First-principles data

According to r2SCAN, Sc2RhGe2 (scandium rhodium germanide) [#127] has a mean Bader atomic volume of scandium of 11.4 Å³, a mean Bader atomic volume of rhodium of 23.0 Å³ and a mean Bader atomic volume of germanium of 20.6 Å³.
According to r2SCAN+rVV10, Rb4Ca3Cl10 (rubidium calcium chloride) [#139] has a mean Bader atomic volume of rubidium of 30.7 Å³, a mean Bader atomic volume of calcium of 12.4 Å³ and a mean Bader atomic volume of chlorine of 35.8 Å³.
According to r2SCAN, Y2Ni4InSi3 (yttrium nickel indium silicide) [#115] has a mean Bader atomic volume of yttrium of 14.7 Å³, a mean Bader atomic volume of nickel of 15.2 Å³, a mean Bader atomic volume of indium of 17.8 Å³ and a mean Bader atomic volume of silicon of 16.4 Å³.
According to r2SCAN, the V-Ni-Pt compound V3Ni4Pt [#139] has a mean Bader atomic volume of vanadium of 9.8 Å³, a mean Bader atomic volume of nickel of 12.2 Å³ and a mean Bader atomic volume of platinum of 17.6 Å³.
According to r2SCAN, Rb2CuAuF6 (rubidium copper gold fluoride) [#139] has a mean Bader atomic volume of rubidium of 24.6 Å³, a mean Bader atomic volume of copper of 8.7 Å³, a mean Bader atomic volume of gold of 18.6 Å³ and a mean Bader atomic volume of fluorine of 14.1 Å³.
According to r2SCAN, Zr5Bi3S (zirconium bismuth sulfide) [#193] has a mean Bader atomic volume of zirconium of 17.1 Å³, a mean Bader atomic volume of bismuth of 31.3 Å³ and a mean Bader atomic volume of sulfur of 20.0 Å³.
According to r2SCAN, Ti8Ga2C3N3 [P-3m1] has a mean Bader atomic volume of titanium of 8.7 Å³, a mean Bader atomic volume of gallium of 21.5 Å³, a mean Bader atomic volume of carbon of 12.5 Å³ and a mean Bader atomic volume of nitrogen of 11.5 Å³.
According to r2SCAN, Ta12Sn3Bi [Pmmm] has a mean Bader atomic volume of tantalum of 17.7 Å³, a mean Bader atomic volume of tin of 21.1 Å³ and a mean Bader atomic volume of bismuth of 23.1 Å³.